Cd1 Ho1 Mn1 O6 Sc1 in P21, No. 4 was studied in r2SCAN+U (remark: 4f moments left out), where its largest atomic moment equals 2.60 μB, its magnetisation equals 0.00 T and its lead of parallel spins over the best other order equals -3 meV per magnetic atom.
Co3 Ni4 in Cmcm, No. 63 was studied in r2SCAN meta-GGA, where its calculated band gap equals 0.00 eV.
Within r2SCAN+rVV10, Ba2Bi2OSe4 in P21/m is found to have a density of 6.57 g/cm³, an energy above competing phases of 32 meV/atom and a cohesive energy of 4.08 eV/atom.
Within optB86b-vdW, Bi1 Li1 O2 in Fdd2, No. 43 is found to have a density of 7.58 g/cm³ and an energy above competing phases of 111 meV/atom.
Within r2SCAN+rVV10, As1 Sc1 Se2 V1 in P2/m, No. 10 (remark: the magnetic order is undecided) is found to have a net moment of 0.07 μB/atom.
Within r2SCAN+U, Mn3 O9 Tc2 Ti1 in Cc, No. 9 is found to have a net moment of 0.00 μB/atom.
N2 W1 Zn1 in R3m, No. 160 was studied in r2SCAN meta-GGA, where its volume equals 9.9 Å³/atom.
Ba1 O11 Ta4 in P6322, No. 182 was studied in r2SCANh, where its energy of formation equals -3.20 eV/atom.
Se2 Sr1 Te1 in Aea2, No. 41 was studied in G₀W₀@r2SCAN (with r2SCAN's spin-orbit coupling added), where its calculated least direct gap by G0W0 with spin-orbit coupling equals 1.16 eV and its calculated excess of the least direct gap over the band gap by G0W0 with spin-orbit coupling equals 0.00 eV.
Within r2SCAN meta-GGA, Fe14 Ta9 W3 in R3m, No. 160 is found to have a bulk modulus of 205 GPa.
Within r2SCAN+U, perovskite YVO3 in Pnma, No. 62 is found to have an energy of formation of -3.29 eV/atom.
GeV2O5 in Fddd was studied in r2SCAN+U, where its calculated band gap equals 1.48 eV.